First-principles data

| formula | symmetry | system | theory | result | measured |
|---|---|---|---|---|---|
| LiSiB | Pnma | - | r²SCAN | magnetic moment per atom 0.00 Bohr magnetons per atom | - |
| Cs₃LuAs₂ (010) | Ibam, No. 72 | - | r²SCAN | ionization energy 1.55 eV | - |
| LaInSbN | P3m1, no. 156 | - | HSE06 | enthalpy of formation -0.72 eV per atom | - |
| Pt5Ge2 | C2/c | - | r²SCAN | enthalpy of formation -0.37 eV per atom | - |
| sodium tetrasilicate (Na<sub>2</sub>Si<sub>4</sub>O<sub>9</sub>) | Ccc2, no. 37 | - | r²SCAN+rVV10 | mass density 2.40 g/cm3; decomposition energy ΔE<sub>d</sub> (compound minus competing phases) 20 meV/atom; E<sub>coh</sub> 5.98 eV per atom | Na2Si4O9 (ertixiite, Pa-3): density 2.35 g/cm³ |
| HfTi<sub>2</sub>O<sub>6</sub> | C2/c, no. 15 | - | r²SCAN | stabilization energy due to electron self-trapping 0.05 eV; separation between the self-trapped electron level and the bottom of the conduction band 0.63 eV | - |
| LiBC | P63/mmc | gap: HSE06, wavelength: 589, thickness: 500 | r²SCAN | theoretical Kane energy E<sub>P</sub> of the lowest direct interband transition 7.71 eV | - |
| BeNiF6 | R-3 | - | r²SCAN+rVV10 | modulus of rigidity (G) 66 GPa; elastic modulus (E) 157 GPa | - |